Simulation summary

At the LAK on r²SCAN geometries level, a Zn atom (bonded to 5 O; to 4 O without the defect; 2.64 Å from the defect) at interstitial H (charge -1; as a hydroxyl; nearest metals Zn at 2.3 Å, Zn at 2.4 Å, Zn at 2.6 Å, Ga at 2.6 Å and Zn at 2.6 Å) in a-Ga-Zn-O (cation ratio Ga:Zn = 1:5) (remark: such values missed their lab check; a learned potential made the glass; metals trap two of the electrons, and in HSE06 such forms are almost never as stable as charge +1; includes a lasting rearrangement of the glass) shows a ⁶⁷Zn quadrupole coupling constant (C_Q) of 17.6 MHz. According to ωB97X-D3(BJ), gaseous ScCp2H (name: bis(cyclopentadienyl)hydridoscandium) has a shortest centre–ligand Sc–C bond distance of 2.440 Å, a longest Sc–C distance from the central atom to a ligand of 2.449 Å, a distance between the central Sc atom and a coordinating H atom of 1.825 Å, a Cnt–Sc–Cnt angle (Cnt = cyclopentadienyl centroid) of 141 deg and an angle at Sc between the Cp ring center and H of 110 deg. At the HSE06 on r²SCAN geometries level, an O atom (bonded to 2 Ga and 1 Zn at 1.82 to 1.98 Å) in amorphous 1:3:2 indium-gallium-zinc oxide (defect-free, quenched sample 8) (remark: such values missed their lab check; a learned potential made the glass) shows a ¹⁷O C_Q of 5.64 MHz. According to PBEsol on r²SCAN geometries, Rh dissolved in Hf [#194] (remark: the same calculation in r2SCAN missed its lab check) has an activation energy for interstitial diffusion at equilibrium, referenced to the most stable site of 1.83 eV. At the r²SCAN+rVV10 level, the band of the antisymmetric N-C stretch of CH3 bonded to N (one mode per cell) at the reacting site after the step SiMe3(NMe2) → SiMe3* + NMe2* on bare GaAs(110) (1.4 nm² cell) (remark: not checked against measurements; the product may have lower forms) shows an absolute IR intensity A per cell (E-field perpendicular to the surface) of 0.5 km/mol. At the r²SCAN+rVV10//rev-vdW-DF2 level, IrF3 adsorbed on Ir(100) (remark: the same calculation in rev-vdW-DF2 missed its lab check on binding energies) shows a harmonic free energy of adsorption at 10 Pa and 200 °C of -3.36 eV, a harmonic free energy of adsorption at 10 Pa and 300 °C of -3.07 eV and a harmonic free energy of adsorption at 10 Pa and 400 °C of -2.79 eV. At the r²SCAN+rVV10 level, the reaction O-W(NtBu)2(NMe2)* + O3 → O-W(NtBu)2(NMeCH2-OOOH)* (oxidant's insertion; following O-H* + W(NtBu)2(NMe2)2 → O-W(NtBu)2(NMe2)* + HNMe2; the grafted W is bonded to one O of the surface) on α-cristobalite SiO2(101) surface with a single-silanol density of 4.9 nm⁻² (1.63 nm² cell) (remark: not checked against measurements; a higher saddle may lie on the way; a lower path may exist; an electron probably moves on adsorption; one determinant describes ozone poorly; the surface has already gained unpaired spins) shows a forward reaction barrier from the adsorbed state of 0.84 eV and an effective energy barrier (largest climb from any state to any later state on the path) of 0.84 eV. At the HSE06 (partly with r²SCAN force constants) + T-matrix and Boltzmann transport level, Ca_C in 4H-SiC (4H polytype, hexagonal (h) C site, charge +3, 1 unpaired electron, Ca relaxed off the site, no free-carrier scattering, 1e20 defects/cm³) (remark: the same calculation in r2SCAN missed its lab check on dopants that give free carriers; the defect's scattering is probably a little low; leaves out scattering by the defect's spin or reorientation; rough, as its electronic state depends on the k-points) shows an average defect scattering rate of 2 THz phonons from the force-constant difference alone of 2.8 ns⁻¹, an average defect scattering rate of 3 THz phonons from the force-constant difference alone of 230 ns⁻¹, an average defect scattering rate of 4 THz phonons from the force-constant difference alone of 58 ns⁻¹, an average defect scattering rate of 6 THz phonons from the force-constant difference alone of 140 ns⁻¹, an average defect scattering rate of 8 THz phonons from the force-constant difference alone of 210 ns⁻¹ and an average defect scattering rate of 12 THz phonons from the force-constant difference alone of 190 ns⁻¹. At the rev-vdW-DF2 level, CH3-precovered Ru(0001) (5.9 CH3 per nm²) with adsorbed CH3OH (1.02 nm² cell) shows a sum of net atomic Bader charges over the adsorbate of 0.01 e, a work function shift upon adsorption of -0.17 eV and a highest harmonic vibrational frequency of the adsorbate of 3506 1/cm. According to HSE06 on r²SCAN geometries, an In atom (bonded to 6 O at 2.04 to 2.44 Å) in amorphous 3:2:1 indium-gallium-zinc oxide (defect-free, quenched sample 7) (remark: such values missed their lab check, which had only other elements; a learned potential made the glass) has a ¹¹⁵In C_Q of -343 MHz. According to DFT-HSE06, the (Cl_O–Si_Zr) defect complex in m-ZrO2 (in its lowest form at each charge) (remark: not checked against measurements) has a relaxation volume ΔV_rel of the +1 charge state, Fermi energy at the valence band edge of 3.9 Å^3, a relaxation volume of the defect with charge +1, electron chemical potential at the CBM of 3.3 Å^3, a dE_f/dε_∥ ((001) biaxial strain, tension positive, charge state +1, EF = E_VBM) of 159 meV/% and a ∂E_form/∂ε for [100] uniaxial loading with free lateral relaxation, tensile strain positive, charge +1, Fermi energy at the VBM of 35 meV/%. At the r²SCAN on r²SCAN+rVV10 geometries level, a surface O atom (bonded to Ti, and to Si of the adsorbate; 0.4 Å above the adsorbate-free surface's top heavy atom) beside reacted SiH2I2 (split into H2ISi (on O) and I (on Ti)) on (001)-oriented anatase TiO2 after surface hydroxylation (4.7 × 10¹⁴ terminal OH groups/cm²) (coverage 0.78 per nm²) (remark: the real surface's full reconstruction is left out; other products may be lower) shows a Bader charge on O in the ground state of -1.44 e and a final-state Bader charge of O, including the core-hole charge of -0.86 e. At the harmonic transition-state theory on optB88-vdW//rev-vdW-DF2 level, W(CH3)6* dissociation to W(CH2)(CH3)5* + H* at the (110) surface of tungsten (remark: the same calculation in rev-vdW-DF2 missed its lab check on barriers) shows a log10 of the reverse rate constant in s⁻¹ at 300 °C, per site at unit coverages of -13.3. According to r²SCAN-D4//ωB97X-D3(BJ), the gas-phase ion-pair formation e⁻ + AlCl2(hmds) → AlCl2⁻ + hmds⁺ (rearranged) + e⁻ (hmds: bis(trimethylsilyl)amido) (remark: not checked against measurements) has a thermochemical onset at 0 K of 8.25 eV. At the HSE06 on r²SCAN geometries level, a Zn atom (bonded to 4 O; 4.00 Å from the defect) at interstitial H (charge -1; as H on metal; nearest metals Zn at 1.6 Å, Zn at 1.7 Å, In at 2.9 Å, In at 2.9 Å and Zn at 3.0 Å) in amorphous 1:1:4 indium-gallium-zinc oxide (remark: such values missed their lab check; a learned potential made the glass; usually not the lowest form at this charge) shows a ⁶⁷Zn quadrupole coupling constant (C_Q) of 43.9 MHz. According to transition-state theory with Eckart tunneling on r²SCAN-D4//ωB97X-D3(BJ), the ligand redistribution Ta(CH3)3Cl2(g) + Ga(CH3)3(g) → Ta(CH3)4Cl(g) + Ga(CH3)2Cl(g) (remark: not checked against measurements; a lower saddle may exist) has a log10 k at 100 °C (high-pressure limit, k in cm³ molecule⁻¹ s⁻¹) of -18.0, a log10 k at 200 °C (high-pressure limit, k in cm³ molecule⁻¹ s⁻¹) of -17.4, a log10 k at 300 °C (high-pressure limit, k in cm³ molecule⁻¹ s⁻¹) of -17.0 and a log10 k at 400 °C (high-pressure limit, k in cm³ molecule⁻¹ s⁻¹) of -16.6. According to r²SCAN+rVV10, the etch step *TaF3 + *F → TaF4(g) (the Ta is an adatom, and takes F from the terrace) on Ta(110) with a terrace F density of 7.3 per nm² (1.23 nm² cell) (remark: not checked against measurements; the open-shell product is less sure) has a reaction energy to the separated products of 2.67 eV, a desorption energy of the volatile product of 2.81 eV and a desorption energy of the gaseous product relative to its most stable adsorbed state found of 3.66 eV. At the BEEF-vdW on rescaled rev-vdW-DF2 geometries level, H-substituted RhAl(110) (one Al replaced in the terminating Al/Rh plane) (H sits at the side of the vacancy, whose formation is included) (remark: the same calculation in rev-vdW-DF2 missed its lab check on pure metals) shows a substitutional formation energy of H on the Al site relative to ½ H2(g) and bulk Al of 2.38 eV and an E_seg (vs. equivalent site 4.3 Å deep, negative when this site is preferred) of -0.55 eV. According to DFT-r2SCAN, wurtzite-type ZnS with magnesium substituted on 25% of the cation sites (stress-free, one quasi-random Zn36Mg12S48 cell, single domain) (remark: not checked against measurements) has an elastic stiffness coefficient c11 (Voigt notation) of 115 GPa, an elastic stiffness coefficient c12 (Voigt notation) of 56 GPa, an elastic stiffness coefficient c13 (Voigt notation) of 45 GPa, an elastic stiffness coefficient c33 (Voigt notation) of 131 GPa and an elastic stiffness coefficient c44 (Voigt notation) of 26 GPa. At the harmonic transition-state theory on optB88-vdW//rev-vdW-DF2 level, CCHCH2CHCCHCHCO(ads) → CHCHCCHCH2CHC(ads) + CO(ads) on Pt(111) (remark: the same calculation in rev-vdW-DF2 missed its lab check on barriers) shows a lg(k_fwd/s⁻¹) at 200 °C of 6.8, a lg(k_fwd/s⁻¹) at 300 °C of 8.0, a lg(k_fwd/s⁻¹) at 400 °C of 9.0 and a log10 of the reverse rate constant in s⁻¹ at 300 °C, per site at unit coverages of 2.2. According to HSE06 ΔSCF on r²SCAN+rVV10 geometries, an N atom (bonded to 2 C and Zr, and to Hf of the surface) of intact adsorbed ZrCp(NMe2)3 on fluorinated monoclinic HfO2(-111), with 18.3 F per nm² (coverage 0.76 per nm²) (remark: not checked against measurements; the surface is metastable, as it has a lower form; partly dissociated, with a bond stretched by over 18%; a bond of the surface opens) has a nitrogen 1s core-level binding-energy shift relative to gas-phase CpZr(NMe2)3 N bonded to 2 C and Zr, averaged over 3 atoms of 2.77 eV. According to r²SCAN+rVV10, wurtzite-phase AlN in which 4.17% of the anions are replaced by carbon and 4.17% by oxygen (stress-free, Al48C2N44O2 cell, lowest unconstrained path found for polarization reversal in 48 formula units) has a V/N_cation at the transition state of 21.29 Å^3, a c/a ratio at the transition state of 1.623 and a calculated bandgap (at the transition state) of 3.88 eV. According to DFT-r2SCAN, Ge dangling-bond defect of the Ge_2O≡Ge type near the interface of HfO2 on Ge(001) (0.4 Å into the Ge from interface 2, the lower (001) face of Ge against HfO2, total charge -1, reaction: Ge-H + H in a bond of the channel → bare Ge + H2) (remark: one path at one site in one model; the bonds that change differ from those named; may include a change elsewhere in the stack; an end point may not be fully relaxed; the path dips below its start; the reactants have a lower arrangement; not checked against measurements) has a forward activation energy of 0.57 eV. According to optB88-vdW//rev-vdW-DF2, SiOC(CH3)(CHC(CH3)(O))(a) fragmentation to acac(a) + Si(a) on (100)-oriented rhodium (acac: acetylacetonate) (remark: not checked against measurements) has an energy of reaction with all species adsorbed separately of -0.12 eV.